Computed values

At the RPBE-D3//r²SCAN+rVV10 level, iPrOH adsorbed on Si(111), with one CH3 on each top Si atom (coverage 0.87 per nm², intact) (remark: not checked against measurements) shows an E_slab+ads − E_slab − E_ads,free of -0.26 eV.

At the r²SCAN+rVV10//rev-vdW-DF2 level, IrCl3 adsorbed on Ir(111) precovered with 7.8 CH3 per nm² (1.03 nm² cell) (remark: the same calculation in rev-vdW-DF2 missed its lab check on clean surfaces) shows a chemisorption or physisorption energy (negative if bound) of -2.85 eV.

At the r²SCAN+rVV10//rev-vdW-DF2 level, SiH3N(CH3)2 adsorbate on delta-Ni2Si(100) indexed with b < a < c, Ni termination, precovered with CO at 5.7 nm⁻² (A = 1.05 nm²) (remark: the same calculation in rev-vdW-DF2 missed its lab check on clean surfaces; the layer rearranges into a higher form than its reference, and a lower one may exist; an adsorbed state may be short-lived; it may split as it lands) shows a chemisorption or physisorption energy (negative if bound) of -1.86 eV and a shift in adsorption energy vs. the clean surface (positive if weaker) of 0.69 eV.

According to optB88-vdW//rev-vdW-DF2, adsorbed N2O on Ru(0001) with preadsorbed CH2CHCHCH2 at 2.0 per nm² (A = 1.02 nm²) (remark: the same calculation in rev-vdW-DF2 missed its lab check on clean surfaces) has a chemisorption or physisorption energy (negative if bound) of -1.50 eV.